DFT results

Within DFT (PBE), In3Ga2Al3N8 [P3m1] (+2.4% uniaxial strain along [11-20]) is found to have an elastic strain energy of 4.687 meV atom⁻¹ and a σ_uniaxial (tensile > 0) of 4.874 GPa.